Compound; Symmetry; Case; Functional; Remark; Result
SiO₂; C2, monoclinic; uniaxial [010] strain of -3%; BKS (force field); -; "energy relative to the unstrained cell 3.409 meV/atom; uniaxial stress, positive in tension -1.975 GPa"
Re₂PbO₆; R3̄m, rhombohedral; uniaxial [0001] strain of -1.2%; PBE; doubtful; energy relative to the unstrained cell 2.587 meV/atom
NbTa₂N₃; P6̄2m, hexagonal; [11̄00], [112̄0] shear strain component = +4.5%; PET-MAD-S 1.6 (machine-learned potential); -; "energy relative to the unstrained cell 10.75 meV/atom; shear stress 6.545 GPa"
AlFeBi₂O₆; R3, rhombohedral; uniaxial [11̄00] strain of -1.2%; SevenNet-0 (machine-learned potential); not the ground state; "energy relative to the unstrained cell 0.769 meV/atom; uniaxial stress, positive in tension -1.732 GPa"
AlGa₂InP₄; P4̄m2, tetragonal; uniaxial [001] strain of +3%; GFN1-xTB (tight binding); -; "energy relative to the unstrained cell 4.185 meV/atom; uniaxial stress, positive in tension 2.009 GPa"
PdPt₄; C2/m, monoclinic; -0.5% equibiaxial strain in (001); EAM (force field); -; "energy relative to the unstrained cell 0.669 meV/atom; mean in-plane stress, positive in tension -1.415 GPa"
ZnLi₂OSe; P4/mmm, tetragonal; uniaxial [100] strain of -1.2%; PBE+U; -; "energy relative to the unstrained cell 0.610 meV/atom; uniaxial stress, positive in tension -1.273 GPa"
GaCu₂ScO₄; P3̄m1, trigonal; uniaxial [0001] strain of +1.6%; MACE-MPA-0 (machine-learned potential); -; "energy relative to the unstrained cell 2.793 meV/atom; uniaxial stress, positive in tension 4.527 GPa"